crystal	space group	case	method	calculated band gap [eV]
Ni2SiGe	Pmc2_1	-	RPBE	0.00
Y2HfSiO7	Cm	(010) surface, 9.2 Å film	HSE06@PBE	5.50